Simulation summary

| Compound | Space group | Theory | Result |
|---|---|---|---|
| K4MnAs2S8 | P2/c | r2SCAN+rVV10 | electron band mass 13.00 m_e |
| Mg$_2$InTaN$_4$ | I$\bar{4}$2m | r²SCAN | C11 199 GPa; C12 118 GPa; C13 113 GPa; C33 176 GPa; C44 88.9 GPa; C66 86.9 GPa |
| In2ZrBr2Cl4 | C2/m | r2SCAN+rVV10 | atomic volume 29 Å³/atom |
| Bi2CuS4 | Pnma | r2SCAN+rVV10 | plasma frequency ω$_p$ 1.26 eV; r.m.s. Fermi speed 1.58 ×10⁵ m/s; product of resistivity and mean free path 52.1 ×10⁻¹⁶ Ω m²; smallest principal plasma frequency 0.99 eV; maximum Drude plasma frequency 1.59 eV; best-axis ρλ 34.3 ×10⁻¹⁶ Ω m² |